When a molybdenum sulfide selenide/indium monoselenide van der Waals heterostructure is calculated with r2SCAN+rVV10 with HSE06 band edges (remark: this method failed a lab check: barrier for holes), the ΔEv (bottom layer relative to the top layer) is -0.169 eV.

When an aluminum oxychloride/PtSTe van der Waals heterostructure is calculated with r2SCAN+rVV10 with HSE06 band edges (remark: this method failed a lab check: barrier for holes), the ΔEv (bottom layer relative to the top layer) is 3.98 eV.

When a Mo0.5W0.5S2/PtTeSe van der Waals heterostructure is calculated with r2SCAN+rVV10 with HSE06 band edges (remark: this method failed a lab check: barrier for holes), the ΔEv (bottom layer relative to the top layer) is 0.406 eV.

We ran r2SCAN+rVV10 with HSE06 band edges on SnO on WSe2 (remark: this method failed a lab check: barrier for holes) and found that its ΔEv (bottom layer relative to the top layer) is 0.913 eV.

When a Sb2Te2Se/lead iodide van der Waals heterostructure is calculated with r2SCAN+rVV10 with HSE06 band edges (remark: this method failed a lab check: barrier for holes), the ΔEv (bottom layer relative to the top layer) is -1.61 eV.

We ran r2SCAN+rVV10 with HSE06 band edges on a MoSTe/bismuth selenide van der Waals heterostructure (remark: unreliable, as it has next to no gap; this method failed a lab check: barrier for holes) and found that its ΔEv (bottom layer relative to the top layer) is -1.20 eV.

We ran r2SCAN+rVV10 with HSE06 band edges on a phosphorene/gallium selenide van der Waals heterostructure (remark: this method failed a lab check: barrier for holes) and found that its ΔEv (bottom layer relative to the top layer) is -0.997 eV.

When a MoSSe/molybdenum disulfide van der Waals heterostructure is calculated with r2SCAN+rVV10 with HSE06 band edges (remark: this method failed a lab check: barrier for holes), the ΔEv (bottom layer relative to the top layer) is -0.617 eV.

When an yttrium oxybromide/molybdenum disulfide van der Waals heterostructure is calculated with r2SCAN+rVV10 with HSE06 band edges (remark: this method failed a lab check: barrier for holes), the ΔEv (bottom layer relative to the top layer) is 1.79 eV.

When Mo0.5W0.5S2 on PtSeS is calculated with r2SCAN+rVV10 with HSE06 band edges (remark: this method failed a lab check: barrier for holes), the ΔEv (bottom layer relative to the top layer) is -0.654 eV.

When a lead(II) oxide/zirconium disulfide van der Waals heterostructure is calculated with r2SCAN+rVV10 with HSE06 band edges (remark: unreliable, as it has next to no gap; this method failed a lab check: barrier for holes), the ΔEv (bottom layer relative to the top layer) is -1.15 eV.

When a Mo0.25W0.75Te2/hafnium diselenide van der Waals heterostructure is calculated with r2SCAN+rVV10 with HSE06 band edges (remark: unreliable, as it has next to no gap; this method failed a lab check: barrier for holes), the ΔEv (bottom layer relative to the top layer) is -0.965 eV.

We ran r2SCAN+rVV10 with HSE06 band edges on InOBr on ZrSSe (remark: this method failed a lab check: barrier for holes) and found that its ΔEv (bottom layer relative to the top layer) is 1.61 eV.

When a HfSeS/PtSTe van der Waals heterostructure is calculated with r2SCAN+rVV10 with HSE06 band edges (remark: this method failed a lab check: barrier for holes), the ΔEv (bottom layer relative to the top layer) is 1.04 eV.

When HfS2 on Mo0.75W0.25S2 is calculated with r2SCAN+rVV10 with HSE06 band edges (remark: this method failed a lab check: barrier for holes), the ΔEv (bottom layer relative to the top layer) is 0.703 eV.

We ran r2SCAN+rVV10 with HSE06 band edges on GaS on PtTeSe (remark: this method failed a lab check: barrier for holes) and found that its ΔEv (bottom layer relative to the top layer) is 1.21 eV.

We ran r2SCAN+rVV10 with HSE06 band edges on a gallium germanium telluride/tin disulfide van der Waals heterostructure (remark: unreliable, as it has next to no gap; this method failed a lab check: barrier for holes) and found that its ΔEv (bottom layer relative to the top layer) is -2.04 eV.

We ran r2SCAN+rVV10 with HSE06 band edges on a tungsten disulfide/zirconium trisulfide van der Waals heterostructure (remark: this method failed a lab check: barrier for holes) and found that its ΔEv (bottom layer relative to the top layer) is -0.744 eV.

We ran r2SCAN+rVV10 with HSE06 band edges on a Mo0.25W0.75Te2/WSSe van der Waals heterostructure (remark: this method failed a lab check: barrier for holes) and found that its ΔEv (bottom layer relative to the top layer) is -0.385 eV.

We ran r2SCAN+rVV10 with HSE06 band edges on a MoSSe/In2Se3-tet van der Waals heterostructure (remark: this method failed a lab check: barrier for holes) and found that its ΔEv (bottom layer relative to the top layer) is 0.0918 eV.

When a lanthanum oxyiodide/tin monosulfide van der Waals heterostructure is calculated with r2SCAN+rVV10 with HSE06 band edges (remark: this method failed a lab check: barrier for holes), the ΔEv (bottom layer relative to the top layer) is 1.96 eV.

We ran r2SCAN+rVV10 with HSE06 band edges on a tungsten sulfoselenide/PtTeSe van der Waals heterostructure (remark: this method failed a lab check: barrier for holes) and found that its ΔEv (bottom layer relative to the top layer) is 0.258 eV.

When Bi2Te3 on SnSe2 is calculated with r2SCAN+rVV10 with HSE06 band edges (remark: this method failed a lab check: barrier for holes), the ΔEv (bottom layer relative to the top layer) is -0.771 eV.

We ran r2SCAN+rVV10 with HSE06 band edges on a BiClTe/platinum disulfide van der Waals heterostructure (remark: this method failed a lab check: barrier for holes) and found that its ΔEv (bottom layer relative to the top layer) is -0.866 eV.

We ran r2SCAN+rVV10 with HSE06 band edges on a zirconium triselenide/tungsten disulfide van der Waals heterostructure (remark: this method failed a lab check: barrier for holes) and found that its ΔEv (bottom layer relative to the top layer) is -0.0264 eV.

We ran r2SCAN+rVV10 with HSE06 band edges on a tungsten disulfide/Mo0.25W0.75Te2 van der Waals heterostructure (remark: this method failed a lab check: barrier for holes) and found that its ΔEv (bottom layer relative to the top layer) is 0.995 eV.

We ran r2SCAN+rVV10 with HSE06 band edges on SnO on HfS3 (remark: this method failed a lab check: barrier for holes) and found that its ΔEv (bottom layer relative to the top layer) is -0.425 eV.

When CaI2 on HfSSe is calculated with r2SCAN+rVV10 with HSE06 band edges (remark: this method failed a lab check: barrier for holes), the ΔEv (bottom layer relative to the top layer) is 0.881 eV.

When a Mo0.5W0.5Te2/zirconium nitride chloride van der Waals heterostructure is calculated with r2SCAN+rVV10 with HSE06 band edges (remark: this method failed a lab check: barrier for holes), the ΔEv (bottom layer relative to the top layer) is -2.55 eV.

When ZnPS3 on MoSe2 is calculated with r2SCAN+rVV10 with HSE06 band edges (remark: this method failed a lab check: barrier for holes), the ΔEv (bottom layer relative to the top layer) is 1.15 eV.

When WS2 on PdSe2 is calculated with r2SCAN+rVV10 with HSE06 band edges (remark: this method failed a lab check: barrier for holes), the ΔEv (bottom layer relative to the top layer) is -0.151 eV.

When BiOCl on Bi2Te2Se is calculated with r2SCAN+rVV10 with HSE06 band edges (remark: this method failed a lab check: barrier for holes), the ΔEv (bottom layer relative to the top layer) is 2.54 eV.